At the GFN1-xTB (tight binding) level, orthorhombic ordered Si0.5Ge0.5 in Pmma, no. 51 (uniaxial strain ε = -2.4% along [001]) (remark: doubtful: the gap is so narrow that the bands may be crossed or inverted) shows a calculated lowest direct band-gap energy E_dir of 0.082 eV.